crystal & system & method & remark & shortest distance from the molecule's Ge to the surface's N [Å] & net Bader charge of the adsorbed molecule [e] \\
\hline
amorphous Si3N4 with 4.3 NH2 and 4.3 NH per nm² & GeH4 adsorbed, 1.16 nm² cell & r²SCAN+rVV10 & one patch of a glass that a learned potential made; the slab has a lower form & 3.11 & -0.01 \\